compound, symmetry, system, theory, result
V3CrGe4, R3, -, r²SCAN, bulk elastic modulus 123 GPa
Co2 Ge1 Si1, "P21, No. 4", -, r²SCAN, E_form -0.22 eV/atom
Cu1 Ni1 O3(241), "Cmmm, No. 65", -, r²SCAN, surface energy per unit area 1.61 J m⁻²
Co2 Ni1, "Fd-3m, No. 227", -, r²SCAN, E_form 0.21 eV/atom
Ga2 Hf1 S6 Zn1, "P-3m1, No. 164", -, r2SCAN+rVV10, E_form -1.11 eV/atom
Al5 Be4 In4 Li1 N20 Si6(010), "Pc, No. 7", -, r²SCAN, surface energy per unit area 1.72 J m⁻²
In2 N3 Sc1, "Pnma, No. 62", spin-unpolarized, r²SCAN, calculated density 6.36 g/cm3; atomization energy per atom 4.39 eV/atom
O2 Sr3, "P-3m1, No. 164", -, r²SCAN, magnetization M 0.00 μB/atom
Hf1 Si2 Zn1, "P4/nmm, No. 129", -, "a learned potential, harmonic, on a structure that the potential relaxed and DFT didn't", "lowest zone-center optical phonon frequency (MLIP, imaginary shown as negative) 93 cm^-1; MLIP highest zone-center phonon frequency without the non-analytical correction 343 cm^-1; MLIP-predicted frequency of the softest cell-doubling mode (negative for an unstable mode) 57 cm^-1; largest imaginary phonon frequency from a machine-learning potential (given as negative, 0 if none) 0 cm^-1; highest phonon frequency from a machine-learned interatomic potential 366 cm^-1; first moment of the normalised phonon DOS from a machine-learned potential 212 cm^-1"
Ga1 Nb1 O5 Sb1, "C2, No. 5", -, r2SCAN+rVV10, V/N 12.3 Å3/atom
Al1 Ge2 N3, "Cc, No. 9", -, r²SCAN, calculated density 4.80 g/cm3; energy above the convex hull of competing phases 245 meV/atom; atomization energy per atom 4.68 eV/atom
C3 Li4 Mn2 O15, "R3c, No. 161", -, r2SCAN+U, elastic shear modulus 39 GPa; Young's modulus E 98 GPa
YZn2AlSe5, R3m, -, HSE06, calculated Eg 1.11 eV
Ga5 Ni1 Si1 Sr2, "Cmcm, No. 63", -, r²SCAN, E_form -0.47 eV/atom
SrIrO4, Pbcn, -, r²SCAN, V/N 15.1 Å3/atom
N3 Rh1 Ti4, "R-3m, No. 166", -, r²SCAN, E_form -1.62 eV/atom